First-principles data

formula, functional, remark, work function of the parted electrode [eV], unrelaxed work of separation [J/m²]
Pt3Mg/a-ZrO2 stack, r2SCAN meta-GGA, a learned potential made the glass, 4.03, 2.24
ZnSi/a-Al2O3 stack, r2SCAN meta-GGA, a learned potential made the glass, 4.21, 1.20
aluminum/a-Al2O3 stack, r2SCAN meta-GGA, a learned potential made the glass, 4.17, 1.59
cobalt/a-HfO2 stack, r2SCAN meta-GGA, a learned potential made the glass, 4.31, 2.12